{"compound": "Au3 K2 P2 Rb1", "space_group": "No. 166", "method": "r2SCAN+rVV10", "bulk elastic modulus [GPa]": 30}